A random distribution of W on the Ti sublattice of TiSi2 (titanium disilicide) (Fddd, no. 70) (36% of Ti sites, equivalent to 11.9 per 100 total lattice sites) was studied in PBEsol, where its smallest nearest-neighbour separation between tungsten atoms equals 3.15 Å, its minimum interatomic distance r_min for W-Ti pairs equals 3.12 Å, its minimum interatomic distance r_min for W-Si pairs equals 2.53 Å, its smallest nearest-neighbour separation between titanium atoms equals 3.12 Å, its minimum interatomic distance r_min for Ti-Si pairs equals 2.51 Å and its smallest nearest-neighbour separation between silicon atoms equals 2.47 Å.